r2SCAN+U predicts that CrInMnO<sub>4</sub> (Imma, orthorhombic) has a m<sub>h</sub>* along a of 5.9 mₑ, an effective hole mass along the crystallographic c axis of 9.0 mₑ and a hole effective mass along the b axis of 11 mₑ.
r2SCAN+rVV10 gives Fr2Zn2S3 (C2/m) a hole effective mass along the b axis of 0.62 mₑ and a valence-band hole effective mass at an angle of 13° to the reciprocal axis c* of 6.0 mₑ.